Calculated properties

We ran ωB97X-D3(BJ) on gaseous RuI2(CO)3⁻ (doublet, anion of: tricarbonyldiiodoruthenium) and found that its zero-point energy is 0.709 eV.

We ran ωB97X-D3(BJ) on gaseous CH2ClBr (name: bromochloromethane) and found that its zero-point energy is 0.797 eV, its lowest harmonic wavenumber is 233 cm-1 and its highest harmonic wavenumber is 3236 cm-1.

We ran ωB97X-D3(BJ) on gaseous AuCl(N2)⁺ (doublet, cation of: chloro(dinitrogen)gold) and found that its zero-point energy is 0.233 eV, its lowest harmonic wavenumber is 32 cm-1 and its highest harmonic wavenumber is 2514 cm-1.

We ran ωB97X-D3(BJ) on gaseous NF⁺ (doublet, cation of: nitrogen monofluoride) and found that its zero-point energy is 0.102 eV and its harmonic wavenumber is 1653 cm-1.